Computed values

formula	system	functional	shortest interfacial F-Ru bond, adsorbate F to substrate Ru [Å]	largest Δd(C-F) on adsorption [Å]
octafluorocyclobutane adsorbed on Ru(0001), with a quarter layer of O in hcp hollows (2×2)	0.99 intact molecules per nm²	r²SCAN+rVV10	2.63	0.029